Computed values

Ga4Co5Ge in R-3m, (11-20) surface by PET-MAD, on structures that it relaxed and DFT didn't (remark: on (11−20), next to Co) => activation energy for H2* dissociation (ML potential energies and geometries) 0.04 eV, transition-state energy for H2 dissociation (MLIP energies and geometries) -0.30 eV, dissociative adsorption energy of H2 with fragments on neighboring sites, relaxed and evaluated with a machine-learned potential -0.75 eV